When orthorhombic ordered PtGe0.5Si0.5(100) surface (Pmn2_1) (3.7 Å thick film) is calculated with WC, the density of states within about 0.2 eV of the Fermi level is 0.535 states/eV per atom.

When the (010) surface of InSn (C2/m) (5.1 Å film) is calculated with PBEsol (remark: doubtful), the density of states within about 0.2 eV of the Fermi level is 0.453 states/eV per atom.

When D03-ordered Fe3Al(110) surface (6.0 Å thick film) is calculated with r2SCAN, the density of states within about 0.2 eV of the Fermi level is 0.648 states/eV per atom, the spin polarisation near the Fermi level is -40.09 % and the largest spin moment on one atom is 2.759 μB.

We ran BLYP on trigonal C1 N1 Nb1 W1 (P3m1) and found that its density of states within about 0.2 eV of the Fermi level is 0.151 states/eV per atom and its mean Fermi velocity is 3.415 10⁵ m/s.

We ran PBE on cubic Ni1 Pd1 Si1(110) surface (F-43m) (3.9 Å thick film) and found that its density of states within about 0.2 eV of the Fermi level is 0.473 states/eV per atom.

When monoclinic ordered W0.5Mo0.5CS(010) surface (Cm) (3.7 Å thick film) is calculated with PBE, the density of states within about 0.2 eV of the Fermi level is 0.514 states/eV per atom.

We ran PBE on L10 FePd(110) surface (7.7 Å thick film) and found that its density of states within about 0.2 eV of the Fermi level is 0.965 states/eV per atom, its spin polarisation near the Fermi level is -71.71 % and its largest spin moment on one atom is 3.147 μB.

When the (010) surface of TiTaNbC3 (Imm2) (4.4 Å film) is calculated with PBE, the density of states within about 0.2 eV of the Fermi level is 0.435 states/eV per atom.

When trigonal As1 Ca1 Mn2 P1(11-20) surface (P3m1) (3.7 Å thick film) is calculated with r2SCAN, the density of states within about 0.2 eV of the Fermi level is 0.563 states/eV per atom, the spin polarisation near the Fermi level is -49.50 % and the largest spin moment on one atom is 3.083 μB.

We ran PBE on hexagonal Ge(10-11) surface (P6_3/mmc) (9.3 Å thick film) and found that its density of states within about 0.2 eV of the Fermi level is 0.411 states/eV per atom.

We ran PBEsol on cubic Cd1 O1(001) surface (Fm-3m) (4.7 Å thick film) and found that its density of states within about 0.2 eV of the Fermi level is 0.114 states/eV per atom.

We ran PW91 on monoclinic ordered Co2Hf0.5Zr0.5Si2(010) surface (C2/m) (5.6 Å thick film) and found that its density of states within about 0.2 eV of the Fermi level is 1.057 states/eV per atom.

We ran PBEsol on the (100) surface of Ta2AsP (Imm2) (6.7 Å film) and found that its density of states within about 0.2 eV of the Fermi level is 0.466 states/eV per atom.

When MgAg (Pm-3m) is calculated with LDA, the density of states within about 0.2 eV of the Fermi level is 0.272 states/eV per atom and the mean Fermi velocity is 12.84 10⁵ m/s.

We ran PBE on trigonal Hf1 N3 Nb1 Zr1(11-20) surface (P3m1) (6.4 Å thick film) and found that its density of states within about 0.2 eV of the Fermi level is 0.547 states/eV per atom.

When orthorhombic Ni1 Sb2(010) surface (Pnnm) (12.6 Å thick film) is calculated with PBEsol, the density of states within about 0.2 eV of the Fermi level is 0.515 states/eV per atom.

When a nanosheet of monoclinic Nb1 Se4 W1 (Cm) (1-layer-thick film) is calculated with PBE+D3(BJ), the density of states within about 0.2 eV of the Fermi level is 0.590 states/eV per atom.

We ran r2SCAN on Au(001) surface (8.3 Å thick film) and found that its density of states within about 0.2 eV of the Fermi level is 0.268 states/eV per atom.

We ran PBE on orthorhombic Mo1 P2(010) surface (Cmc2_1) (22.5 Å thick film) and found that its density of states within about 0.2 eV of the Fermi level is 0.226 states/eV per atom.

When N1 Ti1(001) surface (14.7 Å thick film) is calculated with r2SCAN, the density of states within about 0.2 eV of the Fermi level is 0.450 states/eV per atom.

When the (001) surface of W2Mo (I4/mmm) (4.7 Å film) is calculated with r2SCAN, the density of states within about 0.2 eV of the Fermi level is 1.980 states/eV per atom.

We ran PBE on hexagonal Ag2 As1 Pb1 Sr2 (P-6m2) and found that its density of states within about 0.2 eV of the Fermi level is 0.421 states/eV per atom.

We ran PBE on orthorhombic Ge2 Ir1 Ru1 (Pmn2_1) and found that its density of states within about 0.2 eV of the Fermi level is 0.348 states/eV per atom.

We ran PBEsol on marcasite FeTe2(001) surface (Pnnm) (11.5 Å thick film) (remark: doubtful) and found that its density of states within about 0.2 eV of the Fermi level is 0.700 states/eV per atom.

When rhombohedral C1 Ge1 Sn2 (R3m) is calculated with PBE+D3(BJ), the density of states within about 0.2 eV of the Fermi level is 0.193 states/eV per atom and the mean Fermi velocity is 4.326 10⁵ m/s.

We ran WC on a (100) slab of Bi1 In1 (thickness of about 12 Å, with substitution of the outermost Bi by P) (remark: doubtful) and found that its density of states within about 0.2 eV of the Fermi level is 0.256 states/eV per atom.

We ran PBE on 1T-LiTiS2(10-10) surface (8.8 Å thick film) and found that its density of states within about 0.2 eV of the Fermi level is 0.445 states/eV per atom.

We ran PBEsol on a (010) film of PtNiSi2 (about 12 Å thick (on the ordered crystal's own axes), with Ir for the outermost Pt) and found that its density of states within about 0.2 eV of the Fermi level is 0.372 states/eV per atom.

When 1T-PtSe2 is calculated with LDA (VWN), the density of states within about 0.2 eV of the Fermi level is 0.250 states/eV per atom.

We ran PBEsol on orthorhombic Cr1 O4 Ta1(010) surface (Cmmm) (13.1 Å thick film) and found that its density of states within about 0.2 eV of the Fermi level is 0.146 states/eV per atom and its spin polarisation near the Fermi level is 99.92 %.

When the (10-10) surface of BaMg2 (P63/mmc) (5.7 Å film) is calculated with PBEsol, the density of states within about 0.2 eV of the Fermi level is 1.086 states/eV per atom.

We ran r2SCAN+SOC on a (100) slab of Ge2 Si2 Ta1 W1 (slab thickness of about 8 Å, surface indexed in the ordered cell) and found that its density of states within about 0.2 eV of the Fermi level is 0.598 states/eV per atom.